We ran r2SCAN meta-GGA on γ-barium metaphosphate (absolute temperature 300 K) and found that its Λ_median of heat-carrying phonons is 5.8 nm and its thermal-conductivity-weighted median phonon lifetime is 3.1 ps.